Calculated properties

We ran r²SCAN on a neutral H interstitial in HCrO2 in Cc (32-atom cell) and found that its maximum host-atom displacement is 0.475 angstrom.
When the GaZn$_4$Au(110) surface in P4/mmm, no. 123 (4.8 Å film) is calculated with r²SCAN+SOC (remark: doubtful), the electron work function is 4.48 eV.
We ran LDA on the NbHf$_2$C$_3$(10-10) surface in P-3m1, no. 164 (11.1 Å film) and found that its density of electronic states g(E) within roughly 0.2 eV on either side of the Fermi level is 0.326 states/eV per atom.
We ran PBEsol on the (100) surface of Rb2CrCl4 in I4/mmm (7.4 Å film) and found that its net magnetic moment μ is 0.57 Bohr magnetons per atom.
We ran PBEsol on the AuMgSr(001) surface in Pnma, no. 62 (4.5 Å film) (remark: doubtful) and found that its electron work function is 2.49 eV.
We ran r²SCAN+SOC on a Sn$_{\mathrm{Si}}$ center in PdScSi in Pnma, no. 62 (1 in 8) (remark: doubtful: it includes the strain energy of another functional's geometry) and found that its energy of substitution is 0.70 eV.
When a Li$_{\mathrm{Cu}}$ center in Cu$_4$PdSb in F-43m, no. 216 (1 in 16) is calculated with PBEsol, the energy of substitution is -0.44 eV.
When the ordered Cd$_{0.6}$Zn$_{0.4}$S$_{0.2}$Se$_{0.8}$(11-20) surface in R3m, no. 160 (4.1 Å film) is calculated with r²SCAN, the specific surface energy is 0.31 J/m2.
When Na substituting for Ca (12-fold site) in Ca3Pd9B2Sn in P-3m1 (1 in 6) is calculated with r²SCAN, the unit cell dimension a is 5.816 angstrom, the lattice constant c is 9.043 angstrom, the average distance from the impurity site to the 12 nearest atoms is 2.915 angstrom and the relative change in mean atomic volume is -0.909 %.
We ran HSE06 on Pd$_2$Sc$_2$Ge in C2/c, no. 15 and found that its density of electronic states g(E) within roughly 0.4 eV on either side of the Fermi level is 0.366 states/eV per atom.
We ran MS2 on ordered Fe$_3$Si$_{0.75}$Ge$_{0.25}$ in Pm-3m, no. 221 (remark: doubtful: the cells may be in different spin or electronic states, so their differences needn't come from the stated change) and found that its average volume per atom is 10.7 Å³ per atom.
We ran vdW-DF2 on IrTi$_2$O$_5$ in C2/m, no. 12 and found that its density of electronic states g(E) within roughly 0.4 eV on either side of the Fermi level is 0.480 states/eV per atom, its spin polarization around the Fermi energy is 57.60 % and its highest spin moment of any atom is 0.501 μ_B.